DFT results

Compound & Space group & System & Functional & Remark & Result \\
\hline
triclinic MgTiSiO$_5$ & No. 1 & - & PBEsol+DMFT & - & highest long-lived on-site d-electron moment in the paramagnetic (PM) phase 0.034 μB; maximum equal-time d-shell moment 1.157 μB \\
orthorhombic BaSrVO$_4$ & No. 63 & - & PBEsol+DMFT & - & highest long-lived on-site d-electron moment in the paramagnetic (PM) phase 0.727 μB; maximum equal-time d-shell moment 1.582 μB; quasiparticle mass enhancement factor m*/m$_b$ 2.151 \\
rhombohedral Mg$_4$Ta$_3$MnN$_8$ & No. 166 & - & PBEsol+DMFT & - & highest long-lived on-site d-electron moment in the paramagnetic (PM) phase 4.563 μB; maximum equal-time d-shell moment 4.613 μB \\
cubic MnN & No. 225 & Se incorporated on the N sublattice, 1 of 16 replaced & PBEsol+DMFT & not the ground state & highest long-lived on-site d-electron moment in the paramagnetic (PM) phase 3.490 μB; maximum equal-time d-shell moment 3.707 μB \\
Hf3ZrS7Se & Pm & V substituting for Hf (site 2 of 3), 1 in 6 & PBEsol+DMFT & - & highest long-lived on-site d-electron moment in the paramagnetic (PM) phase 1.115 μB; maximum equal-time d-shell moment 1.897 μB \\
LiNi2IO6 & R3 & - & PBEsol+DMFT & - & highest long-lived on-site d-electron moment in the paramagnetic (PM) phase 1.882 μB; maximum equal-time d-shell moment 1.918 μB \\
tetragonal CrPtPd$_6$ & No. 123 & neutral Pd vacancy (site 1 of 2), simulation box of 32 atoms & PBEsol+DMFT & - & highest long-lived on-site d-electron moment in the paramagnetic (PM) phase 4.285 μB; maximum equal-time d-shell moment 4.382 μB \\
post-perovskite CaRuO$_3$ & - & - & PBEsol+DMFT & - & highest long-lived on-site d-electron moment in the paramagnetic (PM) phase 1.559 μB; maximum equal-time d-shell moment 1.985 μB \\
monoclinic MoVPtWSe$_8$ & No. 3 & - & PBEsol+DMFT & - & highest long-lived on-site d-electron moment in the paramagnetic (PM) phase 0.435 μB; maximum equal-time d-shell moment 1.915 μB; quasiparticle mass enhancement factor m*/m$_b$ 1.271 \\
tetragonal FeCo$_4$Ni$_4$ & No. 139 & - & PBEsol+DMFT & - & highest long-lived on-site d-electron moment in the paramagnetic (PM) phase 2.246 μB; maximum equal-time d-shell moment 2.599 μB \\
hexagonal GeSb$_4$Te$_7$ & No. 164 & Ni incorporated on the Ge sublattice, 1 of 4 replaced & PBEsol+DMFT & - & highest long-lived on-site d-electron moment in the paramagnetic (PM) phase 0.779 μB; maximum equal-time d-shell moment 1.014 μB \\
rhombohedral KRhSe$_2$ & No. 166 & - & PBEsol+DMFT & - & highest long-lived on-site d-electron moment in the paramagnetic (PM) phase 0.003 μB; maximum equal-time d-shell moment 1.169 μB \\